{"compound": "K₄H₂ClBr", "space_group": "P2/m", "system": "-1.5% biaxial strain in the (001) plane", "method": "HSE06", "longest distance from K to its first shell of neighbours [Å]": 3.205, "strain normal to the (001) plane [%]": 1.039}